{"compound": "amorphous InGaZnO_x (In/Ga/Zn molar ratio 5/1/6)", "system": "O atom (neighbours Zn at 1.96 Å (which has 4 O), Zn at 1.98 Å (4 O), Zn at 2.01 Å (5 O), In at 2.13 Å (5 O)), defect-free, quenched sample 6, 1 eV broadening, energy scale calibrated to ZnO's measured peak", "method": "r2SCAN with half a core hole", "remark": "not checked against measurements; a learned potential made the glass", "O K-edge XAS peak cross-section (1st of 3 peaks) [Mb]": 1.06, "O K-edge XAS peak cross-section (peak 2 of 3) [Mb]": 1.21, "O K-edge XANES intensity at the top of peak 3 of 3 (as a cross section) [Mb]": 0.47}
{"compound": "In-Zn-O in the amorphous phase (In:Zn at. ratio 2:1)", "system": "O atom (neighbours Zn at 1.91 Å (which has 4 O), In at 2.08 Å (6 O), In at 2.12 Å (5 O)), defect-free, quenched sample 1, 1 eV broadening, energy scale calibrated to ZnO's measured peak", "method": "LAK with a full core hole on r2SCAN geometries", "remark": "not checked against measurements; a learned potential made the glass", "O K-edge XAS peak cross-section (1st of 3 peaks) [Mb]": 0.90, "O K-edge XAS peak cross-section (peak 2 of 3) [Mb]": 0.82, "O K-edge XANES intensity at the top of peak 3 of 3 (as a cross section) [Mb]": 0.33}
{"compound": "amorphous In-Ga-Zn oxide (In:Ga:Zn = 4:2:3)", "system": "O atom (of a hydroxyl; neighbours In at 2.13 Å (which has 5 O), Zn at 2.16 Å (4 O), In at 2.22 Å (5 O); H at 0.976 Å; 0.98 Å from the defect) at interstitial H (charge +1; as a hydroxyl; nearest metals In at 2.6 Å, In at 2.7 Å, Zn at 2.9 Å, In at 3.2 Å and In at 3.3 Å), 1 eV broadening, energy scale calibrated to ZnO's measured peak", "method": "r2SCAN with a full core hole", "remark": "not checked against measurements; a learned potential made the glass", "O K-edge XAS peak cross-section (1st of 3 peaks) [Mb]": 1.03, "O K-edge XAS peak cross-section (peak 2 of 3) [Mb]": 1.27, "O K-edge XANES intensity at the top of peak 3 of 3 (as a cross section) [Mb]": 0.55}
{"compound": "amorphous InGaZnO_x (In/Ga/Zn molar ratio 3/1/1)", "system": "O atom (neighbours Zn at 1.96 Å (which has 3 O), Ga at 1.97 Å (5 O), In at 2.26 Å (6 O), In at 2.28 Å (5 O)), defect-free, quenched sample 8, 1 eV broadening, energy scale calibrated to ZnO's measured peak", "method": "r2SCAN with half a core hole", "remark": "not checked against measurements; a learned potential made the glass", "O K-edge XAS peak cross-section (1st of 3 peaks) [Mb]": 1.28, "O K-edge XAS peak cross-section (peak 2 of 3) [Mb]": 0.97, "O K-edge XANES intensity at the top of peak 3 of 3 (as a cross section) [Mb]": 0.45}
{"compound": "amorphous InGaZnO4 of low density (5.53 g/cm³)", "system": "O atom (neighbours Ga at 1.83 Å (which has 4 O), Zn at 1.91 Å (4 O), Zn at 1.97 Å (4 O); 2.53 Å from the defect) at an O vacancy (charge 0; the missing O was bonded to 2 In and 2 Zn; nearest metals In at 1.6 Å, In at 1.9 Å, Zn at 2.4 Å, Zn at 3.1 Å and Ga at 3.6 Å), 1 eV broadening, energy scale calibrated to ZnO's measured peak", "method": "LAK with a full core hole on r2SCAN geometries", "remark": "not checked against measurements; a learned potential made the glass", "O K-edge XAS peak cross-section (1st of 2 peaks) [Mb]": 1.32, "O K-edge XAS peak cross-section (peak 2 of 2) [Mb]": 0.41}
{"compound": "Ga-Zn-O in the amorphous phase (Ga:Zn at. ratio 2:1)", "system": "O atom (neighbours Ga at 1.80 Å (which has 4 O), Ga at 1.90 Å (6 O), Zn at 1.99 Å (4 O)), defect-free, quenched sample 2, 1 eV broadening, energy scale calibrated to ZnO's measured peak", "method": "r2SCAN with a full core hole", "remark": "not checked against measurements; a learned potential made the glass", "O K-edge XAS peak cross-section (1st of 2 peaks) [Mb]": 1.27, "O K-edge XAS peak cross-section (peak 2 of 2) [Mb]": 0.80}
{"compound": "In-Zn-O in the amorphous phase (In:Zn at. ratio 5:1)", "system": "O atom (neighbours In at 2.14 Å (which has 6 O), In at 2.16 Å (6 O), In at 2.17 Å (5 O), In at 2.21 Å (5 O); 3.04 Å from the defect) at an O vacancy (charge 0; the missing O was bonded to 3 In; nearest metals In at 2.3 Å, In at 2.3 Å, In at 2.4 Å, In at 2.8 Å and In at 3.2 Å), 1 eV broadening, energy scale calibrated to ZnO's measured peak", "method": "r2SCAN with a full core hole", "remark": "not checked against measurements; a learned potential made the glass", "O K-edge XAS peak cross-section (1st of 3 peaks) [Mb]": 1.15, "O K-edge XAS peak cross-section (peak 2 of 3) [Mb]": 0.68, "O K-edge XANES intensity at the top of peak 3 of 3 (as a cross section) [Mb]": 0.61}
{"compound": "In-Zn-O in the amorphous phase (In:Zn at. ratio 1:5)", "system": "O atom (neighbours Zn at 1.90 Å (which has 3 O), Zn at 1.98 Å (4 O), Zn at 2.02 Å (4 O), In at 2.44 Å (6 O); 2.45 Å from the defect) at an O vacancy (charge +2; the missing O was bonded to 4 Zn; nearest metals Zn at 2.0 Å, Zn at 2.1 Å, Zn at 2.3 Å, Zn at 2.5 Å and Zn at 3.3 Å), 1 eV broadening, energy scale calibrated to ZnO's measured peak", "method": "r2SCAN with a full core hole", "remark": "not checked against measurements; a learned potential made the glass; includes a lasting rearrangement of the glass", "O K-edge XAS peak cross-section (1st of 3 peaks) [Mb]": 0.87, "O K-edge XAS peak cross-section (peak 2 of 3) [Mb]": 0.96, "O K-edge XANES intensity at the top of peak 3 of 3 (as a cross section) [Mb]": 0.36}
{"compound": "amorphous InGaZnO_x (In/Ga/Zn molar ratio 10/1/1)", "system": "O atom (neighbours In at 2.07 Å (which has 5 O), In at 2.08 Å (5 O), In at 2.17 Å (6 O); 2.62 Å from the defect) at an O vacancy (charge 0; the missing O was bonded to 3 In and 1 Zn; nearest metals In at 2.1 Å, In at 2.1 Å, Zn at 2.6 Å, In at 2.9 Å and Zn at 3.7 Å), 1 eV broadening, energy scale calibrated to ZnO's measured peak", "method": "LAK with a full core hole on r2SCAN geometries", "remark": "not checked against measurements; a learned potential made the glass", "O K-edge XAS peak cross-section (1st of 3 peaks) [Mb]": 1.00, "O K-edge XAS peak cross-section (peak 2 of 3) [Mb]": 0.75, "O K-edge XANES intensity at the top of peak 3 of 3 (as a cross section) [Mb]": 0.41}
{"compound": "In-Ga-O in the amorphous phase (In:Ga at. ratio 1:2)", "system": "O atom (neighbours Ga at 1.88 Å (which has 5 O), In at 2.11 Å (6 O), In at 2.14 Å (6 O), In at 2.43 Å (6 O)), defect-free, quenched sample 4, 1 eV broadening, energy scale calibrated to ZnO's measured peak", "method": "LAK with a full core hole on r2SCAN geometries", "remark": "not checked against measurements; a learned potential made the glass", "O K-edge XAS peak cross-section (1st of 3 peaks) [Mb]": 1.21, "O K-edge XAS peak cross-section (peak 2 of 3) [Mb]": 0.63, "O K-edge XANES intensity at the top of peak 3 of 3 (as a cross section) [Mb]": 0.44}
{"compound": "Ga-Zn-O in the amorphous phase (Ga:Zn at. ratio 5:1)", "system": "O atom (neighbours Ga at 1.89 Å (which has 3 O), Ga at 1.98 Å (5 O), Ga at 2.06 Å (5 O); 3.02 Å from the defect) at an O vacancy (charge 0; the missing O was bonded to 3 Ga and 1 Zn; nearest metals Ga at 1.4 Å, Ga at 1.8 Å, Zn at 2.6 Å, Ga at 2.8 Å and Ga at 3.5 Å), 1 eV broadening, energy scale calibrated to ZnO's measured peak", "method": "r2SCAN with a full core hole", "remark": "not checked against measurements; a learned potential made the glass; includes a lasting rearrangement of the glass", "O K-edge XAS peak cross-section (1st of 3 peaks) [Mb]": 0.92, "O K-edge XAS peak cross-section (peak 2 of 3) [Mb]": 1.05, "O K-edge XANES intensity at the top of peak 3 of 3 (as a cross section) [Mb]": 0.37}
{"compound": "In-Zn-O in the amorphous phase (In:Zn at. ratio 1:1)", "system": "O atom (neighbours Zn at 1.89 Å (which has 3 O), Zn at 1.99 Å (4 O), Zn at 2.10 Å (6 O), In at 2.19 Å (6 O); 2.65 Å from the defect) at an O vacancy (charge 0; the missing O was bonded to 1 In and 3 Zn; nearest metals In at 1.9 Å, Zn at 2.0 Å, Zn at 2.3 Å, Zn at 2.4 Å and In at 2.9 Å), 1 eV broadening, energy scale calibrated to ZnO's measured peak", "method": "LAK with a full core hole on r2SCAN geometries", "remark": "not checked against measurements; a learned potential made the glass; it may ionize in a larger cell", "O K-edge XAS peak cross-section (1st of 2 peaks) [Mb]": 1.03, "O K-edge XAS peak cross-section (peak 2 of 2) [Mb]": 0.71}
{"compound": "amorphous In-Ga-Zn oxide (In:Ga:Zn = 2:1:2)", "system": "O atom (of a hydroxyl; neighbours Zn at 2.07 Å (which has 4 O), In at 2.27 Å (6 O), In at 2.37 Å (6 O); H at 0.970 Å; 0.97 Å from the defect) at interstitial H (charge +1; as a hydroxyl; nearest metals Zn at 2.4 Å, In at 2.7 Å, In at 2.7 Å, In at 2.8 Å and Zn at 2.9 Å), 1 eV broadening, energy scale calibrated to ZnO's measured peak", "method": "r2SCAN with a full core hole", "remark": "not checked against measurements; a learned potential made the glass", "O K-edge XAS peak cross-section (1st of 2 peaks) [Mb]": 1.35, "O K-edge XAS peak cross-section (peak 2 of 2) [Mb]": 0.84}
{"compound": "amorphous In-Ga-Zn oxide (In:Ga:Zn = 4:1:1)", "system": "O atom (neighbours Ga at 1.93 Å (which has 4 O), In at 2.11 Å (5 O), In at 2.13 Å (5 O), In at 2.24 Å (6 O)), defect-free, quenched sample 5, 1 eV broadening, energy scale calibrated to ZnO's measured peak", "method": "r2SCAN with a full core hole", "remark": "not checked against measurements; a learned potential made the glass", "O K-edge XAS peak cross-section (1st of 5 peaks) [Mb]": 1.08, "O K-edge XAS peak cross-section (peak 2 of 5) [Mb]": 0.72, "O K-edge XANES intensity at the top of peak 3 of 5 (as a cross section) [Mb]": 0.82, "O K-edge XAS intensity at the top of peak 4 of 5 (as a cross section) [Mb]": 0.45, "O K-edge XAS intensity at the top of peak 5 of 5 (as a cross section) [Mb]": 0.47}
{"compound": "amorphous InGaZnO_x (In/Ga/Zn molar ratio 2/1/1)", "system": "O atom (neighbours Ga at 1.83 Å (which has 4 O), Zn at 2.00 Å (4 O), Zn at 2.04 Å (4 O), In at 2.22 Å (5 O)), defect-free, quenched sample 7, 1 eV broadening, energy scale calibrated to ZnO's measured peak", "method": "r2SCAN with half a core hole", "remark": "not checked against measurements; a learned potential made the glass", "O K-edge XAS peak cross-section (1st of 2 peaks) [Mb]": 1.28, "O K-edge XAS peak cross-section (peak 2 of 2) [Mb]": 0.80}
{"compound": "In-Zn-O in the amorphous phase (In:Zn at. ratio 1:2)", "system": "O atom (neighbours Zn at 1.85 Å (which has 3 O), Zn at 1.97 Å (4 O), In at 2.11 Å (5 O), In at 2.46 Å (6 O)), defect-free, quenched sample 7, rearranged to a lower form, 1 eV broadening, energy scale calibrated to ZnO's measured peak", "method": "r2SCAN with half a core hole", "remark": "not checked against measurements; a learned potential made the glass", "O K-edge XAS peak cross-section (1st of 2 peaks) [Mb]": 0.75, "O K-edge XAS peak cross-section (peak 2 of 2) [Mb]": 1.04}
{"compound": "amorphous InGaZnO_x (In/Ga/Zn molar ratio 2/2/1)", "system": "O atom (neighbours Ga at 1.80 Å (which has 4 O), Ga at 1.88 Å (4 O), In at 2.14 Å (5 O)), defect-free, quenched sample 6, 1 eV broadening, energy scale calibrated to ZnO's measured peak", "method": "LAK with a full core hole on r2SCAN geometries", "remark": "not checked against measurements; a learned potential made the glass", "O K-edge XAS peak cross-section (1st of 3 peaks) [Mb]": 0.95, "O K-edge XAS peak cross-section (peak 2 of 3) [Mb]": 1.17, "O K-edge XANES intensity at the top of peak 3 of 3 (as a cross section) [Mb]": 0.37}
{"compound": "amorphous In-Ga oxide (In:Ga = 1:5)", "system": "O atom (neighbours Ga at 1.81 Å (which has 4 O), Ga at 1.82 Å (4 O), In at 2.13 Å (6 O)), defect-free, quenched sample 4, 1 eV broadening, energy scale calibrated to ZnO's measured peak", "method": "LAK with a full core hole on r2SCAN geometries", "remark": "not checked against measurements; a learned potential made the glass", "O K-edge XAS peak cross-section (1st of 3 peaks) [Mb]": 0.99, "O K-edge XAS peak cross-section (peak 2 of 3) [Mb]": 0.98, "O K-edge XANES intensity at the top of peak 3 of 3 (as a cross section) [Mb]": 0.35}
{"compound": "amorphous Ga-Zn oxide (Ga:Zn = 1:5)", "system": "O atom (of a hydroxyl; neighbours Zn at 1.94 Å (which has 4 O), Zn at 2.08 Å (4 O), Zn at 2.12 Å (4 O); H at 0.967 Å; 0.97 Å from the defect) at interstitial H (charge +1; as a hydroxyl; nearest metals Zn at 2.4 Å, Zn at 2.6 Å, Zn at 2.6 Å, Zn at 2.6 Å and Zn at 2.7 Å), 1 eV broadening, energy scale calibrated to ZnO's measured peak", "method": "r2SCAN with a full core hole", "remark": "not checked against measurements; a learned potential made the glass", "O K-edge XAS peak cross-section (1st of 3 peaks) [Mb]": 0.98, "O K-edge XAS peak cross-section (peak 2 of 3) [Mb]": 1.39, "O K-edge XANES intensity at the top of peak 3 of 3 (as a cross section) [Mb]": 0.47}
{"compound": "Ga-Zn-O in the amorphous phase (Ga:Zn at. ratio 1:2)", "system": "O atom (neighbours Zn at 1.90 Å (which has 4 O), Zn at 1.90 Å (4 O), Zn at 1.91 Å (4 O)), defect-free, quenched sample 3, 1 eV broadening, energy scale calibrated to ZnO's measured peak", "method": "r2SCAN with half a core hole", "remark": "not checked against measurements; a learned potential made the glass", "O K-edge XAS peak cross-section (1st of 3 peaks) [Mb]": 1.09, "O K-edge XAS peak cross-section (peak 2 of 3) [Mb]": 0.77, "O K-edge XANES intensity at the top of peak 3 of 3 (as a cross section) [Mb]": 0.63}
{"compound": "Ga-Zn-O in the amorphous phase (Ga:Zn at. ratio 1:1)", "system": "O atom (neighbours Ga at 1.84 Å (which has 4 O), Ga at 1.92 Å (5 O), Zn at 1.97 Å (4 O)), defect-free, quenched sample 6, 1 eV broadening, energy scale calibrated to ZnO's measured peak", "method": "LAK with a full core hole on r2SCAN geometries", "remark": "not checked against measurements; a learned potential made the glass", "O K-edge XAS peak cross-section (1st of 3 peaks) [Mb]": 1.17, "O K-edge XAS peak cross-section (peak 2 of 3) [Mb]": 0.97, "O K-edge XANES intensity at the top of peak 3 of 3 (as a cross section) [Mb]": 0.47}
{"compound": "amorphous InGaZnO_x (In/Ga/Zn molar ratio 5/1/3)", "system": "O atom (neighbours Zn at 1.92 Å (which has 4 O), In at 2.03 Å (5 O), In at 2.07 Å (6 O)), defect-free, quenched sample 6, rearranged to a lower form, 1 eV broadening, energy scale calibrated to ZnO's measured peak", "method": "LAK with a full core hole on r2SCAN geometries", "remark": "not checked against measurements; a learned potential made the glass", "O K-edge XAS peak cross-section (1st of 4 peaks) [Mb]": 0.87, "O K-edge XAS peak cross-section (peak 2 of 4) [Mb]": 0.66, "O K-edge XANES intensity at the top of peak 3 of 4 (as a cross section) [Mb]": 0.52, "O K-edge XAS intensity at the top of peak 4 of 4 (as a cross section) [Mb]": 0.43}
{"compound": "amorphous In-Ga oxide (In:Ga = 2:1)", "system": "O atom (neighbours In at 2.07 Å (which has 7 O), In at 2.20 Å (6 O), In at 2.22 Å (6 O), In at 2.44 Å (6 O)), defect-free, quenched sample 8, 1 eV broadening, energy scale calibrated to ZnO's measured peak", "method": "LAK with a full core hole on r2SCAN geometries", "remark": "not checked against measurements; a learned potential made the glass", "O K-edge XAS peak cross-section (1st of 3 peaks) [Mb]": 0.87, "O K-edge XAS peak cross-section (peak 2 of 3) [Mb]": 0.72, "O K-edge XANES intensity at the top of peak 3 of 3 (as a cross section) [Mb]": 0.77}
{"compound": "amorphous InGaZnO_x (In/Ga/Zn molar ratio 1/3/6)", "system": "O atom (neighbours Ga at 1.85 Å (which has 4 O), Zn at 1.97 Å (3 O), Zn at 2.04 Å (5 O), Zn at 2.21 Å (4 O); 2.92 Å from the defect) at an O vacancy (charge 0; the missing O was bonded to 1 Ga and 3 Zn; nearest metals Ga at 1.6 Å, Zn at 1.6 Å, Zn at 2.1 Å, Zn at 2.4 Å and Ga at 3.4 Å), 1 eV broadening, energy scale calibrated to ZnO's measured peak", "method": "r2SCAN with a full core hole", "remark": "not checked against measurements; a learned potential made the glass", "O K-edge XAS peak cross-section (1st of 4 peaks) [Mb]": 0.92, "O K-edge XAS peak cross-section (peak 2 of 4) [Mb]": 0.81, "O K-edge XANES intensity at the top of peak 3 of 4 (as a cross section) [Mb]": 0.56, "O K-edge XAS intensity at the top of peak 4 of 4 (as a cross section) [Mb]": 0.44}